Calculated properties

Task: estimate the r²SCAN result for YB₅O₉ (P2₁/c).
Answer: Pugh's ratio B/G 1.59, P-wave velocity VP 7.08 km s⁻¹, shear sound velocity 4.14 km s⁻¹, vm 4.59 km s⁻¹, Debye temperature 652 K and minimum lattice thermal conductivity κ_min 1.9 W/m·K

Task: estimate the r²SCAN result for VFe₄Rh (Cmmm) (remark: metallic, and in good metals electrons carry most of the heat).
Answer: Pugh's ratio B/G 1.99, P-wave velocity VP 5.91 km s⁻¹, shear sound velocity 3.24 km s⁻¹, vm 3.61 km s⁻¹, Debye temperature 462 K and minimum lattice thermal conductivity κ_min 1.3 W/m·K

Q: What does r2SCAN+rVV10 give for C₂₆H₄₂N₄ (P-1)?
A: The Pugh's ratio B/G is 2.24, the P-wave velocity VP is 3.95 km s⁻¹, the shear sound velocity is 2.09 km s⁻¹, the vm is 2.34 km s⁻¹, the Debye temperature is 352 K and the minimum lattice thermal conductivity κ_min is 1.2 W/m·K.

Task: estimate the r²SCAN result for BaIrGa₄ (Pmma) (remark: metallic, and in good metals electrons carry most of the heat).
Answer: Pugh's ratio B/G 1.91, P-wave velocity VP 3.65 km s⁻¹, shear sound velocity 2.03 km s⁻¹, vm 2.26 km s⁻¹, Debye temperature 243 K and minimum lattice thermal conductivity κ_min 0.56 W/m·K

Q: What does r2SCAN+U give for CaYMn2O6 (Pmn21) (remark: metallic, and in good metals electrons carry most of the heat)?
A: The Pugh's ratio B/G is 2.40, the P-wave velocity VP is 7.53 km s⁻¹, the shear sound velocity is 3.90 km s⁻¹, the vm is 4.36 km s⁻¹, the Debye temperature is 588 K and the minimum lattice thermal conductivity κ_min is 1.7 W/m·K.

Task: estimate the r²SCAN result for YScPdZn (P4mm) (remark: metallic, and in good metals electrons carry most of the heat).
Answer: Pugh's ratio B/G 2.39, P-wave velocity VP 4.63 km s⁻¹, shear sound velocity 2.40 km s⁻¹, vm 2.69 km s⁻¹, Debye temperature 294 K and minimum lattice thermal conductivity κ_min 0.71 W/m·K

Q: What does r²SCAN give for La₂YS₃ (P-3m1) (remark: metallic, and in good metals electrons carry most of the heat)?
A: The Pugh's ratio B/G is 2.05, the P-wave velocity VP is 5.22 km s⁻¹, the shear sound velocity is 2.84 km s⁻¹, the vm is 3.17 km s⁻¹, the Debye temperature is 327 K and the minimum lattice thermal conductivity κ_min is 0.73 W/m·K.

Q: What does r²SCAN give for Ti₄C₃Sb (P6₃/mmc) (remark: metallic, and in good metals electrons carry most of the heat)?
A: The Pugh's ratio B/G is 1.58, the P-wave velocity VP is 7.70 km s⁻¹, the shear sound velocity is 4.51 km s⁻¹, the vm is 5.00 km s⁻¹, the Debye temperature is 643 K and the minimum lattice thermal conductivity κ_min is 1.7 W/m·K.